DFT results

Task: estimate the DFT-PBE result for Br–Si–Si–OH dimers at +0.5% strain.
Answer: strain plus steric repulsion energy 0.01 eV per dimer and IE 4.95 eV

Q: What does r2SCAN+rVV10 give for NiPdO4 (P2/m)?
A: The calculated density is 6.09 g/cc and the cohesive energy Ec is 4.13 eV/atom.

Task: estimate the HSE06+D3 result for Al3AsTe3 (#8).
Answer: calculated energy gap 1.18 eV

Task: estimate the DFT-PBEsol result for NdNiAl (#62).
Answer: calculated density 6.80 g/cc and density of states at the Fermi energy 0.50 per eV per atom

Q: What does our DFT code (PBEsol) give for TiN: the TiN(001) surface with 3 Al added and 1 N removed, structure ae3a79?
A: The E_rel (start = 0) is 0.23 eV.

Task: estimate the DFT-r2SCAN result for LiAlGe (P4/nmm).
Answer: calculated density 3.23 g/cc, cohesive energy Ec 3.29 eV/atom and density of states at the Fermi energy 0.066 per eV per atom

Q: What does DFT-r2SCAN give for Ru4SiP (#31) (remark: the magnetic order is undecided)?
A: The largest local moment is 0.16 Bohr magnetons, the μ0M is 0.05 T, the absolute DOS spin polarization at EF is 5 % and the energetic preference for ferromagnetism over the lowest-lying alternative ordering is 1 meV per magnetic atom.

Task: estimate the DFT-r2SCAN result for the (1 1 0) facet of LiGaSi2N4 (#6) (remark: may be polar).
Answer: surface energy γ 2.05 J m-2

Task: estimate the DFT-PBE result for the HS–Si–Si–OH dimer with one S atom inserted into the dimer bond.
Answer: strain plus steric repulsion energy 0.49 eV per dimer

Task: estimate the r2SCAN+rVV10 result for CaAs2O6 (P-31m).
Answer: total magnetic moment per atom 0.00 μB per atom

Q: What does VASP (PBEsol, Makov-Payne) give for Al18Ga28In2N48 containing tin as an impurity?
A: The depth of the (+/−) level is -0.555 eV, the effective electron correlation energy U is 1.18 eV and the vertical (optical) ionisation energy is 0.684 eV.

Task: estimate the DFT code (PBE) result for Ni Σ5(100) twist with B.
Answer: energy change on solute segregation -1.73 eV per solute, embrittlement potency -0.934 eV per solute and segregation energy of the least favorably bound solute -1.73 eV

Task: estimate the DFT-r2SCAN result for NaSi3BO8 (P-1).
Answer: r2SCAN-calculated ε_inf 2.46

Q: What does BEEF-vdW give for Gd2BiO4Cl (P4mm)?
A: The total magnetic moment per atom is 0.00 μB per atom.

Task: estimate the r2SCAN+rVV10 result for the (1 1 2) facet of ThCoSi (#109).
Answer: surface energy γ 1.64 J m-2

Q: What does r2SCAN+rVV10 give for Ag3VTe4 (P-43m)?
A: The total magnetic moment per atom is 0.00 μB per atom.